Computed values

Formula  Case  Theory  Remark  Ga 1s BE shift (initial state only) vs. mean Ga BE of the defect-free film [eV]  Initial-state gallium 1s core-electron binding energy minus that of the same atom without the defect [eV]
non-crystalline InGaZnO4  Ga atom (bonded to 4 O; 2.99 Å from the defect) at an O vacancy holding one H (charge -1; as H on metal; the missing O was bonded to 1 In and 2 Zn; nearest metals Zn at 1.9 Å, In at 2.2 Å, Zn at 2.4 Å, Ga at 3.0 Å and Zn at 3.5 Å)  r2SCAN  not checked against measurements; a learned potential made the glass; metals trap two of the electrons, and in HSE06 such forms are almost never as stable as charge +1; without the cell's charged background, about 0.2 eV higher per unit of positive charge; with the core hole its sign may differ  0.17  0.04